Simulation summary

[r2SCAN+SOC] (101)-oriented WRu3Si2 surface (P4/mmm, tetragonal), 11.0 Å film: work function = 4.3 eV
[DFT (r2SCAN)] (110)-oriented Au2AgZn surface (P4/mmm, tetragonal), 6.3 Å film: mean distance to the nearest neighbour = 2.698 Å, distance between the film's outermost nuclei = 4.535 Å, shortest distance between two atoms = 2.608 Å
[SCAN+rVV10] (110)-oriented WAgCu surface (I4mm, tetragonal), 13.5 Å film (remark: doubtful: it includes the strain energy of another functional's geometry): surface energy = 2.3 J/m2
[hybrid DFT (HSE06)] (110)-oriented Au4Al3 surface (I4/mmm, tetragonal), 4.9 Å film: theoretical band gap = 0.0 eV